First-principles data

With r²SCAN+rVV10, against HSE06's band edges, we obtain for a zinc atom occupying an aluminum lattice site (Zn(Al)) in ordered AlSb0.5P0.5 (space group I-42d) a zinc acceptor ionization energy of 0.16 eV and a trap depth of the deepest defect level, relative to the nearest band edge of 0.16 eV.